DFT results

trigonal BaSi2 [P-3m1], -2.25% biaxial strain parallel to (11-20), zero out-of-plane strain by r²SCAN → ρ(300 K) 27 μΩ-cm
tetragonal WZrGeSi3 [P4mm], lattice parameters set to TaWGeSi3 values by r²SCAN → ρ(300 K) 23 μΩ-cm
tetragonal LiPt2Ru [P4/mmm] by PBEsol → ρ(300 K) 12 μΩ-cm
tetragonal Zn2RhSc [I4/mmm], lattice parameters set to ScRhCu2 values by PBEsol → ρ(300 K) 14 μΩ-cm
tetragonal AlWTa2 [P4/mmm] by PBEsol → ρ(300 K) 24 μΩ-cm
face-centered cubic Pd, biaxial ε∥ = -0.8%, (110) plane by r²SCAN → ρ(300 K) 9 μΩ-cm; vs measured: unstrained Pd (fcc, Fm-3m): resistivity = 10.5 μΩ cm (295 K)
WRu5 [P-62m] by r²SCAN → ρ(300 K) 16 μΩ-cm
TaPd6Sb [P4/mmm] by PBEsol → ρ(300 K) 35 μΩ-cm